Calculated properties

According to HSE06 hybrid DFT, AgCaSe3Y [P2_1/m, monoclinic] has a calculated least direct gap of 1.59 eV and a calculated band gap with spin-orbit coupling of 1.52 eV.

According to r2SCAN meta-GGA, CsCl-type FeV has a reflectance (450 nm) of 52 %, a reflectance (550 nm) of 46 %, a reflectance (633 nm) of 47 % and a reflectance (650 nm) of 48 %.

At the r2SCAN meta-GGA level, Rh3S8 [R-3, rhombohedral] shows a states at the Fermi level of 0.41 per eV per atom.

According to r2SCAN meta-GGA, CaFeH8Mg2 [P-3m1, trigonal] has a bulk modulus of 60 GPa.

According to r2SCAN meta-GGA, Mn3S4 [Fd-3m, cubic] has a volume of 18.9 Å³ per atom.

According to r2SCAN meta-GGA, Cu2AgAu3 [P4/mmm] has a states at the Fermi level of 0.27 per eV per atom.

At the r2SCAN meta-GGA level, NiY2Zn [Amm2, orthorhombic] shows an electrons per atom (filled shells, Y 4d) of 2.3, a band centre from the Fermi level (filled shells, Y 4d) of -1.71 eV, an electrons per atom (filled shells, Ni 3d) of 8.9, a band centre from the Fermi level (filled shells, Ni 3d) of -1.82 eV, an electrons per atom (filled shells, Zn 3d) of 9.9 and a band centre from the Fermi level (filled shells, Zn 3d) of -7.44 eV.

According to r2SCAN meta-GGA, Au4Cu5Pt [P4/mmm, tetragonal] has a volume of 14.3 Å³ per atom.

According to HSE06 hybrid DFT, As2Co3O8 [P2_1/c, monoclinic] has a calculated band gap of 3.59 eV.

According to r2SCAN meta-GGA, AlFeGaNi [Pmmm, orthorhombic] has a width of hyperbolic range of 0.00 eV and a mean interband ε2 from 800 to 2500 nm of 48.

At the r2SCAN + SOC level, Se2Sr [I4/mcm, tetragonal] shows a r2SCAN gap with the coupling of 0.96 eV.

At the r2SCAN meta-GGA level, V3W4Cr [P4/mmm] shows a colour CIELAB (L*) of 80, a colour CIELAB (a*) of -1, a colour CIELAB (b*) of 2 and a colour CIELAB (C*) of 2.

At the r2SCAN meta-GGA level, AgO3V [P2_1/m, monoclinic] shows a mean Bader charge (Ag) of 0.78 e, a mean Bader charge (V) of 2.27 e and a mean Bader charge (O) of -1.02 e.

At the r2SCAN meta-GGA level, CoPd3Ti8 [P4/mmm, tetragonal] shows a net moment of 0.00 μB per atom.

According to r2SCAN meta-GGA, Ge2MnVZr2 [P-4m2, tetragonal] has an energy of formation of -0.72 eV per atom.

According to r2SCAN+rVV10, cubic perovskite CsCaBr3 [Pm-3m] has an elastic constant (C11) of 54.9 GPa, an elastic constant (C12) of 9.2 GPa and an elastic constant (C44) of 9.6 GPa.